First-principles data

When an O atom (bonded to 3 In and 1 Zn; 2.98 Å from the defect) at an O vacancy (charge 0; the missing O was bonded to 3 In and 1 Ga; nearest metals In at 2.2 Å, Ga at 2.2 Å, In at 2.4 Å, In at 2.8 Å and In at 3.0 Å) in underdense amorphous InGaZnO₄ of density 5.53 g/cm³ is calculated with DFT (r2SCAN) (remark: not checked against measurements; a learned potential made the glass; with the core hole its sign may differ), the initial-state O 1s core-level binding energy shift relative to the O average in the defect-free film is 0.66 eV and the O 1s BE shift (initial state only, same atom, defective minus pristine) is 0.24 eV.